DFT (r2SCAN) run on W (Im3̄m), P trapped at a vacancy, P coordinated by 14 W finished: shortest P-W interatomic distance = 2.74 angstrom, d(P–V_W) with the vacancy at the nearest ideal W site = 0.00 angstrom